Computed values

GLLB-SC gives GaAl2N3 (P3m1) (+0.75% biaxial strain in the (10-10) plane) a m_e* of 0.27 m_0.
GGA-PBEsol predicts that Sn2ZrTiO6 (Pmm2) (on the lattice of Pb2ZrTiO6) has a calculated smallest direct gap of 1.512 eV.
GFN1-xTB (tight binding) predicts that Bi₃SbTe₆ (No. 160) ((001) in-plane biaxial strain of -1%) has a V/N of 30.0 A^3/atom.
LAK predicts that Cu₃TeS₃Cl (No. 160) ((101̄0) in-plane biaxial strain of -2.4%) (remark: doubtful) has a hole conductivity effective mass (directional harmonic mean) of 0.810 m_0.